Simulation summary

With r2SCAN+rVV10//rev-vdW-DF2, we obtain for SiF2I2 adsorbed on Si-terminated C49-TiSi2(021) (axes a < c < b) (remark: the same calculation in rev-vdW-DF2 missed its lab check on binding energies) a harmonic free energy of adsorption at 10 Pa (200 °C) of 0.86 eV, a harmonic free energy of adsorption at 10 Pa (300 °C) of 1.12 eV and a harmonic free energy of adsorption at 10 Pa (400 °C) of 1.38 eV. With r2SCAN+rVV10//rev-vdW-DF2, we obtain for CH3C(CH3)O adsorbed on Ru(0001) (remark: the same calculation in rev-vdW-DF2 missed its lab check on binding energies) a harmonic free energy of adsorption at 10 Pa (200 °C) of 0.05 eV, a harmonic free energy of adsorption at 10 Pa (300 °C) of 0.34 eV and a harmonic free energy of adsorption at 10 Pa (400 °C) of 0.62 eV. Calculations on cyclo[CH2CH2CH2CHCH] adsorbate on the Al-terminated (110) surface of Al3Ti with optB88-vdW//rev-vdW-DF2 (remark: the same calculation in rev-vdW-DF2 missed its lab check on binding energies) yield a harmonic free energy of adsorption at 10 Pa (200 °C) of 0.61 eV, a harmonic free energy of adsorption at 10 Pa (300 °C) of 0.84 eV and a harmonic free energy of adsorption at 10 Pa (400 °C) of 1.08 eV. Calculations on NH3 adsorbed on the Al-terminated θ-CuAl2(001) surface with r2SCAN+rVV10//rev-vdW-DF2 (remark: the same calculation in rev-vdW-DF2 missed its lab check on binding energies) yield a harmonic free energy of adsorption at 10 Pa (200 °C) of 0.12 eV, a harmonic free energy of adsorption at 10 Pa (300 °C) of 0.34 eV and a harmonic free energy of adsorption at 10 Pa (400 °C) of 0.56 eV. Calculations on Mo(C6H6)2 adsorbate on the silicon-terminated (112) face of tetragonal-phase MoSi2 with r2SCAN+rVV10//rev-vdW-DF2 (remark: the same calculation in rev-vdW-DF2 missed its lab check on binding energies) yield a harmonic free energy of adsorption at 10 Pa (200 °C) of 0.20 eV, a harmonic free energy of adsorption at 10 Pa (300 °C) of 0.46 eV and a harmonic free energy of adsorption at 10 Pa (400 °C) of 0.72 eV. With rev-vdW-DF2, we obtain for adsorbed AlH(CH3)2 on Al/Sc-terminated Al3Sc(111) (remark: this method missed its lab check on binding energies; some starts fell apart, so it may be short-lived) a harmonic free energy of adsorption at 10 Pa (200 °C) of -0.31 eV, a harmonic free energy of adsorption at 10 Pa (300 °C) of -0.04 eV and a harmonic free energy of adsorption at 10 Pa (400 °C) of 0.22 eV. With rev-vdW-DF2, we obtain for Al(Me-amd)(N(CH3)2)2 on the mixed Al/Co termination of CoAl(110) (Me-amd: N,N'-dimethylacetamidinate) (remark: this method missed its lab check on binding energies) a harmonic free energy of adsorption at 10 Pa (200 °C) of -0.40 eV, a harmonic free energy of adsorption at 10 Pa (300 °C) of -0.03 eV and a harmonic free energy of adsorption at 10 Pa (400 °C) of 0.34 eV. With optB88-vdW//rev-vdW-DF2, we obtain for Al(CH3)3 adsorbed on Mo(110) (remark: the same calculation in rev-vdW-DF2 missed its lab check on binding energies; some starts fell apart, so it may be short-lived) a harmonic free energy of adsorption at 10 Pa (200 °C) of -0.33 eV, a harmonic free energy of adsorption at 10 Pa (300 °C) of -0.03 eV and a harmonic free energy of adsorption at 10 Pa (400 °C) of 0.27 eV. With RPBE//rev-vdW-DF2, we obtain for SiCl2/NbSi2(10-12) (Si-terminated) (remark: the same calculation in rev-vdW-DF2 missed its lab check on binding energies) a harmonic free energy of adsorption at 10 Pa (200 °C) of -0.14 eV, a harmonic free energy of adsorption at 10 Pa (300 °C) of 0.11 eV and a harmonic free energy of adsorption at 10 Pa (400 °C) of 0.36 eV. Calculations on CpH adsorbed on Ni/Si-terminated NiSi(111) with optB88-vdW//rev-vdW-DF2 (remark: the same calculation in rev-vdW-DF2 missed its lab check on binding energies) yield a harmonic free energy of adsorption at 10 Pa (200 °C) of -0.42 eV, a harmonic free energy of adsorption at 10 Pa (300 °C) of -0.12 eV and a harmonic free energy of adsorption at 10 Pa (400 °C) of 0.18 eV. Calculations on MoO2Cl2 adsorbed on Si-terminated Mo3Si(110) with rev-vdW-DF2 (remark: this method missed its lab check on binding energies) yield a harmonic free energy of adsorption at 10 Pa (200 °C) of -1.51 eV, a harmonic free energy of adsorption at 10 Pa (300 °C) of -1.22 eV and a harmonic free energy of adsorption at 10 Pa (400 °C) of -0.93 eV. With optB88-vdW//rev-vdW-DF2, we obtain for CH3OH on Rh(111) (remark: the same calculation in rev-vdW-DF2 missed its lab check on binding energies) a harmonic free energy of adsorption at 10 Pa (200 °C) of 0.48 eV, a harmonic free energy of adsorption at 10 Pa (300 °C) of 0.71 eV and a harmonic free energy of adsorption at 10 Pa (400 °C) of 0.93 eV. Calculations on Ir(MeCp)(chd) adsorbed on Ir(111) (chd: 1,3-cyclohexadiene) with optB88-vdW//rev-vdW-DF2 (remark: the same calculation in rev-vdW-DF2 missed its lab check on binding energies) yield a harmonic free energy of adsorption at 10 Pa (200 °C) of 0.13 eV, a harmonic free energy of adsorption at 10 Pa (300 °C) of 0.43 eV and a harmonic free energy of adsorption at 10 Pa (400 °C) of 0.72 eV. With r2SCAN+rVV10//rev-vdW-DF2, we obtain for SiH4 adsorbed on Ni-terminated δ-Ni2Si(100) (axes b < a < c) (remark: the same calculation in rev-vdW-DF2 missed its lab check on binding energies) a harmonic free energy of adsorption at 10 Pa (200 °C) of -0.89 eV, a harmonic free energy of adsorption at 10 Pa (300 °C) of -0.66 eV and a harmonic free energy of adsorption at 10 Pa (400 °C) of -0.43 eV. Calculations on C2H6/β-Mo2N(001) (mixed Mo/N termination) with rev-vdW-DF2 (remark: this method missed its lab check on binding energies) yield a harmonic free energy of adsorption at 10 Pa (200 °C) of 0.69 eV, a harmonic free energy of adsorption at 10 Pa (300 °C) of 0.90 eV and a harmonic free energy of adsorption at 10 Pa (400 °C) of 1.10 eV. Calculations on SiHI3 adsorbed on CsCl-type RuSi(110) with Ru/Si termination with rev-vdW-DF2 (remark: this method missed its lab check on binding energies) yield a harmonic free energy of adsorption at 10 Pa (200 °C) of 0.22 eV, a harmonic free energy of adsorption at 10 Pa (300 °C) of 0.50 eV and a harmonic free energy of adsorption at 10 Pa (400 °C) of 0.76 eV. With optB88-vdW//rev-vdW-DF2, we obtain for AlCl adsorbed on Al-terminated Al3Ta(110) (remark: the same calculation in rev-vdW-DF2 missed its lab check on binding energies; some starts fell apart, so it may be short-lived) a harmonic free energy of adsorption at 10 Pa (200 °C) of -0.23 eV, a harmonic free energy of adsorption at 10 Pa (300 °C) of 0.00 eV and a harmonic free energy of adsorption at 10 Pa (400 °C) of 0.23 eV. With r2SCAN+rVV10//rev-vdW-DF2, we obtain for Al(CH3CH(CH2)CH3)2(CH2CHCH2) adsorbed on Al/Rh-terminated RhAl(110) (remark: the same calculation in rev-vdW-DF2 missed its lab check on binding energies; a bond is so stretched that an adsorbate may be little more than its pieces) a harmonic free energy of adsorption at 10 Pa (200 °C) of -1.47 eV, a harmonic free energy of adsorption at 10 Pa (300 °C) of -1.17 eV and a harmonic free energy of adsorption at 10 Pa (400 °C) of -0.86 eV. With rev-vdW-DF2, we obtain for CH3NCNCH3/CoSi2(111) (Si-terminated) (remark: this method missed its lab check on binding energies) a harmonic free energy of adsorption at 10 Pa (200 °C) of -0.98 eV, a harmonic free energy of adsorption at 10 Pa (300 °C) of -0.68 eV and a harmonic free energy of adsorption at 10 Pa (400 °C) of -0.39 eV. Calculations on CH3Cl/TaSi2(10-12) (Si-terminated) with r2SCAN+rVV10//rev-vdW-DF2 (remark: the same calculation in rev-vdW-DF2 missed its lab check on binding energies) yield a harmonic free energy of adsorption at 10 Pa (200 °C) of 0.72 eV, a harmonic free energy of adsorption at 10 Pa (300 °C) of 0.94 eV and a harmonic free energy of adsorption at 10 Pa (400 °C) of 1.16 eV. With rev-vdW-DF2, we obtain for CH3CH2CH2CH3 on Co(0001) (remark: this method missed its lab check on binding energies) a harmonic free energy of adsorption at 10 Pa (200 °C) of 0.67 eV, a harmonic free energy of adsorption at 10 Pa (300 °C) of 0.89 eV and a harmonic free energy of adsorption at 10 Pa (400 °C) of 1.12 eV. With r2SCAN+rVV10//rev-vdW-DF2, we obtain for SiCl3OC(CH3)(CHC(CH3)(O)) adsorbed at the IrSi(011) facet terminated by silicon atoms (cell edges ordered b < a < c) (remark: the same calculation in rev-vdW-DF2 missed its lab check on binding energies; a lower, chelated state may have been missed) a harmonic free energy of adsorption at 10 Pa (200 °C) of -1.03 eV, a harmonic free energy of adsorption at 10 Pa (300 °C) of -0.72 eV and a harmonic free energy of adsorption at 10 Pa (400 °C) of -0.41 eV. With rev-vdW-DF2, we obtain for PtF2 adsorbed at the (011) face of PtSi with Si termination (axis convention b < a < c) (remark: this method missed its lab check on binding energies; some starts fell apart, so it may be short-lived) a harmonic free energy of adsorption at 10 Pa (200 °C) of -2.29 eV, a harmonic free energy of adsorption at 10 Pa (300 °C) of -2.05 eV and a harmonic free energy of adsorption at 10 Pa (400 °C) of -1.82 eV. With RPBE//rev-vdW-DF2, we obtain for AlCl2I* on γ-TiAl(110) with Al termination (remark: the same calculation in rev-vdW-DF2 missed its lab check on binding energies; some starts fell apart, so it may be short-lived) a harmonic free energy of adsorption at 10 Pa (200 °C) of 0.10 eV, a harmonic free energy of adsorption at 10 Pa (300 °C) of 0.36 eV and a harmonic free energy of adsorption at 10 Pa (400 °C) of 0.63 eV. Calculations on WOCl4 on W(110) with r2SCAN+rVV10//rev-vdW-DF2 (remark: the same calculation in rev-vdW-DF2 missed its lab check on binding energies; some starts fell apart, so it may be short-lived) yield a harmonic free energy of adsorption at 10 Pa (200 °C) of -3.92 eV, a harmonic free energy of adsorption at 10 Pa (300 °C) of -3.64 eV and a harmonic free energy of adsorption at 10 Pa (400 °C) of -3.36 eV. With RPBE//rev-vdW-DF2, we obtain for CH3 adsorbed on Si/Ti-terminated Ti5Si3(0001) (remark: the same calculation in rev-vdW-DF2 missed its lab check on binding energies; its magnetic state may differ from rev-vdW-DF2's; the program warned about an electronic state) a harmonic free energy of adsorption at 10 Pa (200 °C) of -1.22 eV, a harmonic free energy of adsorption at 10 Pa (300 °C) of -0.96 eV and a harmonic free energy of adsorption at 10 Pa (400 °C) of -0.71 eV.